Simulation summary

When a Ga dangling bond (backed by three N) near the interface of SiO2 on the polar faces of Al0.25Ga0.75N (0.6 Å into the Al0.25Ga0.75N from interface 1, the metal face, (0001), of Al0.25Ga0.75N against SiO2, total charge 0, reaction: Ga• + H2O → Ga-OH + H) is calculated with RPBE (remark: one path at one site in one model; the released atom ends up bonded, not free; the products have a lower arrangement; not checked against measurements), the final-state energy relative to the isolated neutral dangling bond and gas-phase H2O is 0.14 eV.

When a Ge dangling bond (backed by three Ge) near the interface of GeO2 on Ge(001) (1.5 Å into the Ge from interface 2, total charge 0, reaction: Ge• + H2O → Ge-OH + H) is calculated with r2SCAN (remark: one path at one site in one model; the end is hardly a minimum; not checked against measurements), the final-state energy relative to the isolated neutral dangling bond and gas-phase H2O is 1.43 eV.